Computed values

Crystal & Space group & Case & Method & Remark & Result \\
\hline
ZrSi3O8 & Immm & - & DFT (r2SCAN) & - & ΔH_f -2.9 eV per atom \\
Fe2Co4InSi & R-3m & - & PET-OMat-S (machine-learned potential) & without LO-TO splitting & highest-frequency Γ mode without LO–TO splitting 371 cm-1 \\
HfMoN2 & P-3m1 & - & PW91 & - & DOS near E_F (about ±0.2 eV) 0.289 states/eV per atom \\
TaNbO4 & Cmmm & at 8 GPa & SevenNet-0 (machine-learned potential) & - & volume 12 Å3/atom \\